Zr7SnO16 (P1) was studied in r²SCAN, where its density equals 5.93 g/cm³, its energy above competing phases equals 22 meV/atom and its cohesive energy equals 7.18 eV/atom.
Within r²SCAN, AgV2F7 (P-1) is found to have a net moment of 0.40 μB per atom.
Within DD-r2SCANH with spin-orbit coupling, AgHgZnGaSe₄ (I4̄) is found to have a computed band gap of 1.16 eV.
Within HSE, Zn₆GaHfSnO₄N₅ (Cc) is found to have a computed least direct gap of 2.02 eV and a density of 6.47 g/cm³.
Within r²SCAN, the titanium lead carbide Ti₆PbC₅ (P6₃/mmc) is found to have an energy of formation of -0.88 eV per atom.
the scandium indium selenide ScInSe₂ (P6₃/mmc) (start: r²SCAN) was studied in GW (G₀W₀@r2SCAN), where its computed band gap equals 0.80 eV.
the barium niobium oxide Ba₅Nb₆O₁₈ (P4/mmm) was studied in r²SCAN, where its density equals 6.30 g/cm³, its energy above competing phases equals 4 meV/atom, its cohesive energy equals 6.56 eV/atom and its states at Fermi level equals 0.21 per eV per atom.
Within r2SCAN+rVV10, the (116) facet of tantalum monosulfide (TaS) (I4₁md) is found to have a surface energy of 1.22 J/m².
Within r2SCAN+U, hausmannite (manganese(II,III) oxide) is found to have an energy of formation of -2.06 eV per atom. Experimentally, Mn3O4 (I41/amd) has a formation enthalpy of -1386.6 kJ/mol (298 K).
Within r2SCAN+rVV10, RaTiO3 (P4mm) is found to have a density of 7.85 g/cm³, an energy above competing phases of 14 meV/atom and a cohesive energy of 6.40 eV/atom.
the magnesium zinc arsenide MgZnAs₂ (P2₁2₁2₁) was studied in r2SCAN+rVV10, where its density equals 4.84 g/cm³, its energy above competing phases equals 78 meV/atom and its cohesive energy equals 2.78 eV/atom.
Ba₂Ca₁₃Pt₆In₃ intermetallic (C2/m) was studied in r²SCAN, where its shear modulus equals 19 GPa and its Young's modulus equals 50 GPa.